hydroxylated monoclinic HfO2(001), with 7.6 bridging OH per nm², band of the bend of OH bonded to two Hf (mixed with the antisymmetric Hf-O stretch of O bonded to three Hf; the 3rd highest in wavenumber of 4 such; 2 modes per cell) at the reacting site after the step O-H* + O-HfCl3* → (O)2HfCl2* + HCl (earlier: HfCl4 binds at O-H and loses Cl as HCl; one surface proton had also moved), 1.1 nm² cell by rev-vdW-DF2 (remark: such values missed their lab check in r2SCAN+rVV10; the product may have lower forms) -> harmonic band position averaged over modes with intensities as weights 717 cm⁻¹